aqueous cleavage of the Si-O bond of Si(OH)$_3$-OC(O)CH$_3$ (a cluster model of deposited SiO$_2$) by HF, extra explicit waters: 3, etchant: 1 M, mechanism: associative by PBE0-D3(BJ)/SMD//B3LYP-D4 (remark: this method missed its lab check; the change with temperature is unreliable) -> log10 of the pseudo-first-order Eyring rate constant per bond in s⁻¹ at 80 °C and 1 mol/L etchant 5.4
the reaction SiH2Cl2* → SiH2Cl* + Cl* on Si-terminated PtSi(011) (axes b < a < c) precovered with 17.7 Pt per nm², 1.58 nm² cell by harmonic transition-state theory on RPBE//rev-vdW-DF2 (remark: an adsorbed state may be short-lived; it may split as it lands; the path may rise further; only an estimate, as no saddle converged; further bonds break past the saddle; the reactant is unbound in this method, so this means little) -> log₁₀ of the forward rate constant k$_f$ (s⁻¹) at 200 °C 11.6, log₁₀ of the forward rate constant k$_f$ (s⁻¹) at 300 °C 11.7, log₁₀ of the forward rate constant k$_f$ (s⁻¹) at 400 °C 11.8
beta-Ga$_2$O$_3$, Au$_{Ga}$ defect, 6-fold O-coordinated Ga site, mean distance 2.00 Å, total magnetic moment 1 μB for q = -1 and 0 μB for q = -2 by r2SCAN meta-GGA (remark: it has rearranged away from the named sites; one vibration describes it poorly; the host also self-traps holes; such barriers missed their lab check, and real ones can be far lower) -> E$_b$,p (classical, CC diagram, q = -2 before capture) 0.90 eV
amorphous mixed oxide of indium, gallium and zinc in the atomic proportions 5:1:3, O atom (bonded to 2 In and 2 Zn; 3.28 Å from the defect) at an O vacancy (charge 0; the missing O was bonded to 1 In, 1 Ga and 1 Zn; nearest metals Ga at 1.4 Å, Zn at 1.6 Å, In at 2.1 Å, Zn at 3.3 Å and Zn at 3.4 Å) by LAK on r2SCAN geometries (remark: such values missed their lab check; a learned potential made the glass) -> ¹⁷O quadrupolar coupling constant C_Q -1.17 MHz
InGaZnO4 (P2/m), W on In's site next to a vacancy of Ga, with its cations ordered, on the In site with 6 O neighbours at a mean 2.19 Å, net spin 0 μB at charge 0 and 1 μB at charge -1, in a metastable form at charge 0 by r2SCAN meta-GGA (remark: the same atoms are lower as another defect; one charge would lose its carrier to a band; this method missed its lab check) -> acceptor ionization energy (0/1−) 2.08 eV, charge-state transition level (0/1−) under the CBM -0.28 eV
adsorbed AlI$_3$ on the Al/Sc-terminated (111) surface of Al$_3$Sc at a cyclopentadienyl precoverage of 3.0 nm⁻², 2.03 nm² of surface per periodic cell by optB88-vdW//rev-vdW-DF2 (remark: the same calculation in rev-vdW-DF2 missed its lab check on clean surfaces; an adsorbed state may be short-lived; may include a further rebuilding of the surface; the clean surface's cell may differ in width; it binds differently on the clean surface) -> change in adsorbate binding energy from the clean surface (positive = weakened, negative = strengthened) 1.31 eV
amorphous mixed oxide of indium, gallium and zinc in the atomic proportions 2:1:2, O atom (bonded to 2 In and 2 Zn at 1.89 to 2.15 Å), quenched sample no. 6, free of defects by r2SCAN with semicore states (remark: such values missed their lab check; a learned potential made the glass) -> ¹⁷O quadrupolar coupling constant C_Q 2.31 MHz
polar orthorhombic (Pca21) Hf0.5Zr0.5O2 with Li on 6.25% of the cation sites and compensating vacancies on 4.69% of the O sites, stress-free, one quasi-random Hf15Zr15Li2O61 cell, uniform polarization reversal through the tetragonal structure by r2SCAN meta-GGA (remark: not checked against measurements; the polar phase is strongly distorted) -> polarisation switching barrier 16.0 meV per formula unit, ΔE between final and initial polarization states, E$_{final}$ − E$_{initial}$, with dopants kept on their original sites 10.8 meV per formula unit, P$_s$ = ΔP/2 along the c axis 36.9 μC cm⁻²
hexagonal GeO$_2$, V$_{Ge}$ defect, N↑ − N↓ equivalent to 0 μB at q = 0 and 1 μB at q = -1, higher-lying local minimum at q = -1 by HSE06 hybrid DFT (remark: one charge is never the lowest (negative U)) -> acceptor ionization energy (0/1−) 5.11 eV, charge-state transition level (0/1−) under the CBM 0.48 eV
wurtzite GaN, Cd$_{Ga}$-Fe$_{Ga}$, ground-state configuration in each charge state by HSE06 hybrid DFT (remark: the spin is unsure; its two charges lie on unlike sites or axes; a charge isn't stable at this strain; not checked against measurements) -> thermodynamic transition level ε(+1/0) relative to the valence band maximum under -2% biaxial strain in the (001) plane -0.005 eV
amorphous Ga-Zn oxide (Ga:Zn = 1:1), O atom (neighbours Ga at 1.91 Å (which has 4 O), Zn at 1.92 Å (4 O), Zn at 1.98 Å (4 O), Zn at 2.17 Å (4 O); 3.84 Å from the defect) at an O vacancy (charge 0; the missing O was bonded to 2 Ga and 1 Zn; nearest metals Ga at 1.5 Å, Ga at 1.7 Å, Ga at 3.5 Å, Ga at 3.6 Å and Zn at 3.6 Å) by HSE06 ΔSCF on r2SCAN geometries (remark: not checked against measurements; a learned potential made the glass; includes a lasting rearrangement of the glass) -> ΔBE(O 1s) relative to the O mean in the defect-free film -0.25 eV
hydroxylated monoclinic HfO$_2$($\bar{1}$11) slab carrying 2.3 terminal OH groups, 2.3 bridging OH groups and 2.3 H$_2$O molecules per square nanometer of surface, surface Hf atom (bonded to 6 O, and to Br of the adsorbate; 1.9 Å below the adsorbate-free surface's top heavy atom) beside reacted HBr (split into Br (on Hf) and H (on O)), coverage = 0.76/nm2 by r2SCAN+rVV10 (remark: other products may be lower) -> minimum bond distance r$_{min}$(Hf–O) 2.07 Å, longest Hf–O bond length 2.25 Å, bond length between surface Hf and adsorbate Br 2.79 Å
an adatom of In on free-standing monolayer GaS by dielectric-dependent range-separated hybrid r2SCAN -> stable defect charge q (E$_F$ = midgap) 1 e, stable charge state, max. 1 e, lower limit of the stable charge-state range -1 e
(0001)-oriented wurtzite-phase ZnO, surface-hydroxylated to 5.6 bridging OH groups/nm², surface Zn atom (bonded to 4 O; 1.2 Å below the adsorbate-free surface's top heavy atom; one of 3 alike) beside reacted SiHCl3 (split into Cl2HSi (on O) and Cl (on Zn)), coverage = 0.92/nm2 by r2SCAN on r2SCAN+rVV10 geometries (remark: the slab has an unscreened polarization field; other products may be lower) -> ground-state QTAIM charge of Zn 1.30 e, Zn Bader charge (core-hole state, incl. hole charge) 1.87 e, range (max − min) of Zn 2p3/2 shifts over like atoms in the initial-state approximation 0.34 eV
CCHC adsorbed on the Ir(100) surface by rev-vdW-DF2 -> d(C_ads–Ir_surf), shortest 1.92 Å, r$_{max}$(C–C), adsorbate-internal bonds 1.43 Å, C-H bond length of the adsorbed species 1.09 Å
isolated Sr atom on substrate-free 1H-MoSe$_2$ single layer with a through-thickness Se divacancy, one Se atom missing from each face at the same lateral site, as-landed position, N$_{sheet}$ = 79 with PBC by HSE06+rVV10 on r2SCAN+rVV10 geometries -> HOMO level, with the atom-side vacuum level as zero -4.60 eV, LUMO energy referenced to vacuum at the atom-bearing face -3.38 eV
HfZrO4 (Pc), Mg on Hf's site next to W on Hf's site, an ordered alloy, in its lowest form at each charge by HSE06 hybrid DFT (remark: not checked against measurements) -> algebraically smallest eigenvalue of P$_{ij}$, the elastic dipole tensor, in the 0 charge state (positive if the crystal expands) -9.1 eV, P$_2$ (q = 0), elastic dipole tensor eigenvalue with P$_1$ ≤ P$_2$ ≤ P$_3$ (positive for expansion) -4.6 eV, maximum eigenvalue of the elastic dipole tensor P$_{ij}$ for q = 0 (positive = expansive) 0.7 eV
amorphous In-Zn-O with In:Zn = 2:1, O atom (neighbours Zn at 1.92 Å (which has 3 O), In at 2.06 Å (6 O), In at 2.09 Å (4 O); 2.63 Å from the defect) at an O vacancy (charge +2; the missing O was bonded to 3 In; nearest metals In at 2.4 Å, In at 2.5 Å, Zn at 2.8 Å, In at 3.2 Å and In at 3.4 Å), broadened by 1 eV, energy scale aligned to the experimental peak of ZnO by r2SCAN with a full core hole (remark: not checked against measurements; a learned potential made the glass) -> O K-edge absorption intensity at the top of peak 1 of 3 (as a cross section) 0.96 Mb, oxygen K-edge photoabsorption cross section at peak 2 of 3 0.63 Mb, peak absorption cross section σ$_{peak}$ at the oxygen K edge (3rd peak out of 3) 0.58 Mb
gaseous RhCp(CO), name: carbonyl(cyclopentadienyl)rhodium by G0W0@ωB97X-D3(BJ)//ωB97X-D3(BJ) (remark: not checked against measurements; a ground state's spin is unsure) -> BE of occupied level 7 (levels counted from the highest, degeneracies grouped) 13.8 eV, BE of occupied level 8 (levels counted from the highest, degeneracies grouped) 14.3 eV, BE of occupied level 9 (levels counted from the highest, degeneracies grouped) 15.1 eV, BE of occupied level 10 (levels counted from the highest, degeneracies grouped) 17.8 eV, BE of occupied level 11 (levels counted from the highest, degeneracies grouped) 18.2 eV, BE of occupied level 12 (levels counted from the highest, degeneracies grouped) 18.2 eV
single Sr adatom on suspended graphene with a tetravacancy made by removing one C atom and its three neighbours, each of its 6 edge atoms terminated by one H, at the relaxed adatom position by r2SCAN+rVV10 -> r$_{min}$(Sr–H) 2.48 Å
Ru(cyclo[CH2CHCHCHCHCH]) adsorbed on Ru/Si-terminated CsCl-type RuSi(110) precovered with 14.4 Si per nm², 0.97 nm² of surface per periodic cell by rev-vdW-DF2 (remark: this method missed its lab check on clean surfaces) -> formation energy relative to Ru(s), CH$_4$(g) and H$_2$(g) 5.16 eV, change in adsorbate binding energy from the clean surface (positive = weakened, negative = strengthened) -1.00 eV
gaseous TiCl(OH)3, name: chlorotrihydroxotitanium by binary-encounter-Bethe (BEB) theory on G0W0 levels//ωB97X-D3(BJ) (remark: not checked against measurements) -> electron-impact total ionization cross section (TICS) at 12 eV 0.163 Å², electron-impact total ionization cross section (TICS) at 15 eV 1.64 Å², electron-impact total ionization cross section (TICS) at 20 eV 4.45 Å², electron-impact total ionization cross section (TICS) at 30 eV 8.42 Å², electron-impact total ionization cross section (TICS) at 50 eV 12.0 Å², electron-impact total ionization cross section (TICS) at 70 eV 13.0 Å²
aqueous reaction of water with the GeO$_2$ model cluster Ge(OH)$_3$-OGe(OH)$_3$ that breaks the Ge–O bond, without additional explicit water molecules, etchant 1 mol L⁻¹, direct path (no adduct) by r2SCAN-D4/SMD//B3LYP-D4 (remark: this method missed its lab check; the change with temperature is unreliable) -> log10 of the Eyring rate constant per bond (s⁻¹) in pure water at 80 °C -1.6, log10 of the Eyring rate constant per bond (s⁻¹) in pure water at 160 °C 0.1
ZrO$_2$ (Pca2₁), (011)-oriented film under -1% epitaxial (biaxial) strain, coherent polarization switching through the tetragonal phase by DFT-LDA (remark: the same calculation in r2SCAN+rVV10 missed its lab check; real films switch at far lower fields) -> intrinsic coercive field from max. dE/dP along the path, forward switching 10.6 MV/cm, intrinsic coercive field from the maximum slope of the switching path, backward 10.5 MV/cm